When Ga3In5Te8 in Pm, no. 6 (+0.5% biaxial strain in the (001) plane) is calculated with DFT-PBEsol, the mean atomic volume is 28 Å³ per atom.
When As4GeS8 in F-43m, no. 216 (at 1.5 GPa) is calculated with DFT (LDA), the mean atomic volume is 21 Å³ per atom.